First-principles data

rhombohedral AuAlS2 in R-3m / DFT (r2SCAN) / total (electronic + ionic) dielectric constant 9.7
orthorhombic BaYCuS3 in Cmcm / DFT (r2SCAN) / total (electronic + ionic) dielectric constant 14.1
bradleyite (Na3Mg(CO3)(PO4)) / DFT (r2SCAN) / total (electronic + ionic) dielectric constant 6.4
SrMoF7 in P21 / r2SCAN+U and HSE06 / total (electronic + ionic) dielectric constant 9.2
orthorhombic Sm2SnS5 in Pbam / DFT (r2SCAN) / total (electronic + ionic) dielectric constant 20.6
monoclinic BiInS in C2/m / r2SCAN and r2SCAN+rVV10 / total (electronic + ionic) dielectric constant 13.8
trigonal LaSnSbO6 in P312 / DFT (r2SCAN) / total (electronic + ionic) dielectric constant 13.6
monoclinic Sr2PdIrO6 in C2/m / r2SCAN and HSE06 / total (electronic + ionic) dielectric constant 16.2